Calculated properties

Q: What does r²SCAN+rVV10 give for Rb2KCdCl5 in Immm?
A: The Cl 3p orbital occupancy per atom is 5.8 and the DOS-weighted average of E − E_VBM over occupied Cl 3p states is -1.16 eV.

Q: What does DFT (r2SCAN) give for orthorhombic Ca3Pd3Cu in Cmcm, #63?
A: The mean atomic volume is 21.5 Å³/atom.